First-principles data

HSE06 hybrid DFT run on trigonal HfSn2S2Se4 in P3m1 (remark: doubtful: it includes the strain energy of another functional's geometry) finished: formation energy from the elements = -0.8 eV atom⁻¹
GGA-PBEsol run on hexagonal barium hafnium arsenide (BaHfAs2) in P6_3/mmc finished: formation energy from the elements = -1.1 eV atom⁻¹
GGA-PBEsol run on monoclinic BaSrZnB2O6 in Cm finished: formation energy from the elements = -2.6 eV atom⁻¹
mBEEF run on tetragonal PdNiAuSn intermetallic in I-4m2 (remark: doubtful: it includes the strain energy of another functional's geometry) finished: formation energy from the elements = -0.3 eV atom⁻¹
DFT-LDA run on hexagonal calcium niobium oxide (Ca4Nb2O9) in P6_3/m (remark: doubtful: it includes the strain energy of another functional's geometry) finished: formation energy from the elements = -3.3 eV atom⁻¹
DFT-LDA run on VWRh6 in P4/mmm finished: formation energy from the elements = -0.3 eV atom⁻¹
N12 run on wolframite InTaO4 (remark: doubtful: it includes the strain energy of another functional's geometry) finished: formation energy from the elements = -2.3 eV atom⁻¹
HSE06 hybrid DFT run on beta-WB finished: formation energy from the elements = -0.4 eV atom⁻¹ [experimental value: WB (α, tetragonal Bg α-MoB-type, I41/amd): formation enthalpy -63 kJ/mol (298 K)]
HSE06 hybrid DFT run on RbInAsH in P3m1 finished: formation energy from the elements = -0.4 eV atom⁻¹
GGA-PBEsol run on trigonal SbAl3As4 in P3m1 finished: formation energy from the elements = -0.2 eV atom⁻¹
SevenNet-l3i5 (machine-learned potential) run on Mg2GaBiO6 in R3 finished: formation energy from the elements = -1.8 eV atom⁻¹
r2SCAN meta-GGA run on monoclinic Zr3TiN4O2 in Cm finished: formation energy from the elements = -2.3 eV atom⁻¹
mBEEF run on orthorhombic Ba2AlAu intermetallic in Amm2 finished: formation energy from the elements = -0.6 eV atom⁻¹
MACE-MPA-0+D3(BJ) (machine-learned potential) run on monoclinic silver niobium oxide (AgNb3O8) in C2/c finished: formation energy from the elements = -2.4 eV atom⁻¹
DFT-LDA run on cubic Ta2WTi intermetallic in Fm-3m finished: formation energy from the elements = 0.0 eV atom⁻¹
PET-MAD-S 1.6 (machine-learned potential) run on La4Al4SeS in C2/m finished: formation energy from the elements = -1.3 eV atom⁻¹
DFT-LDA run on tetragonal Ta4Nb3Ti intermetallic in P4/mmm (remark: doubtful: it includes the strain energy of another functional's geometry) finished: formation energy from the elements = 0.0 eV atom⁻¹
optB88-vdW run on monoclinic Sr2Ca4TeSe5 in C2/m (remark: doubtful: it includes the strain energy of another functional's geometry) finished: formation energy from the elements = -2.1 eV atom⁻¹
r2SCAN meta-GGA run on trigonal Ag3CeBi2 intermetallic in P-3m1 finished: formation energy from the elements = -0.3 eV atom⁻¹
PET-MAD-S 1.6 (machine-learned potential) run on rhombohedral lanthanum hafnium phosphide (LaHfP2) in R-3m finished: formation energy from the elements = -1.6 eV atom⁻¹
PET-OMat-S (machine-learned potential) run on triclinic FeC2N2S2 in P-1 (remark: doubtful: it includes the strain energy of another functional's geometry) finished: formation energy from the elements = 0.2 eV atom⁻¹
HSE06 hybrid DFT run on trigonal magnesium mercury zinc sulfide (MgHgZn2S4) in P3m1 (remark: doubtful: it includes the strain energy of another functional's geometry) finished: formation energy from the elements = -0.9 eV atom⁻¹
HSE06 hybrid DFT run on InNbO4 in P2/c finished: formation energy from the elements = -2.3 eV atom⁻¹
r2SCAN+SOC run on HfNb3P2 in I4mm finished: formation energy from the elements = -0.9 eV atom⁻¹
GGA-PBEsol run on trigonal GaSiCN in P3m1 finished: formation energy from the elements = -0.5 eV atom⁻¹
r2SCAN meta-GGA run on Co2NiGa in F-43m finished: formation energy from the elements = -0.1 eV atom⁻¹
GGA-PBEsol run on orthorhombic ruthenium tungsten nitride (RuWN) in Imma finished: formation energy from the elements = 0.0 eV atom⁻¹
HSE06 hybrid DFT run on cubic indium tin phosphide (InSnP) in F-43m finished: formation energy from the elements = 0.5 eV atom⁻¹
BEEF-vdW run on rhombohedral MoAu4 intermetallic in R-3m finished: formation energy from the elements = 0.2 eV atom⁻¹
r2SCAN meta-GGA run on orthorhombic LaEuPd6Au4 intermetallic in Immm finished: formation energy from the elements = -0.6 eV atom⁻¹
HSE06 hybrid DFT run on tetragonal barium cobalt carbide (BaCo2C2) in I4/mmm finished: formation energy from the elements = 0.3 eV atom⁻¹
SCAN run on tetragonal zinc lanthanum indium silicide (Zn2LaInSi) in I4mm (remark: doubtful: it includes the strain energy of another functional's geometry) finished: formation energy from the elements = -0.4 eV atom⁻¹